Calculated properties

Task: estimate the AM05 result for Ni5 Ta1 (Cmmm) (-2.25% equibiaxial strain in (001), other strain components zero).
Answer: N(E) within ~0.2 eV of E$_F$ 0.755 states/eV per atom

Task: estimate the r2SCAN meta-GGA result for Al1 Au1 Ti1 (F$\bar{4}$3m).
Answer: ΔH$_f$ -0.53 eV/atom

Q: What does r2SCANh give for Au1 Li1 P2 (C2/m)?
A: The computed minimum direct band gap is 2.144 eV.

Task: estimate the DD-r2SCANH result for Cl5 Cs2 I1 Sn2 (Amm2).
Answer: computed band gap E$_g$ 2.56 eV